formula	space group	case	functional	remark	result
4H-SiC	P63mc	Cd(Si) center (site 2 of 2), on 1 of 16 sublattice sites	r2SCAN meta-GGA	doubtful	ΔE_sub 6.0 eV
(100)-oriented tetragonal TiCs2ClBr5 surface	I4mm	3.7 Å thick film	HSE06 hybrid DFT	-	ionization potential 7.0 eV
(100)-oriented tetragonal Nb4HfN5 surface	I4/m	14.1 Å thick film	DFT (PBEsol)	-	workfunction 3.3 eV
CdI2-type VBr2	P-3m1	2D slab, 2L	r2SCAN+D3(BJ)	not the ground state	maximum local spin moment 2.719 μB
CdO	-	slab model of the (10-10) surface, around 13 angstroms thick, outermost oxygen swapped out for sulfur	HSEsol	-	ionization potential 6.0 eV
rhombohedral AlGa3N4	R3m	neutral Al(Ga) center (site 2 of 3), simulation box of 32 atoms	HSE06 hybrid DFT	-	average outward displacement of the defect's nearest neighbors -0.045 Å; max. displacement of host atoms 0.051 Å
chalcopyrite GaCuSe2	-	S(Se) center, on 1 of 16 sublattice sites	HSE06 hybrid DFT	doubtful: it includes the strain energy of another functional's geometry	ΔE_sub -0.1 eV
tetragonal Al3Ru2	I4/mmm	Mo(Ru) center, on 1 of 10 sublattice sites	DFT (PBEsol)	-	ΔE_sub 1.8 eV
tetragonal Ni3PtCoFe3	P4mm	Li(Ni) center (next to 4 Fe, 4 Ni and 4 Pt), on 1 of 12 sublattice sites	r2SCAN meta-GGA	-	ΔE_sub -0.2 eV
ZnSrAsF	-	slab model of the (100) surface, around 8 angstroms thick, outermost arsenic swapped out for antimony	HSEsol	-	computed lowest direct bandgap 1.219 eV
AlZnZr2	-	slab model of the (010) surface, around 8 Å in thickness, indices relative to the ordered structure's axes, outermost Al exchanged for Ga	HSE06 hybrid DFT	-	workfunction 3.2 eV
(10-10)-oriented trigonal Sc3As2S surface	P-3m1	6.5 Å thick film	PET-MAD-S 1.6 (machine-learned potential)	-	surface energy σ 1.9 J m⁻²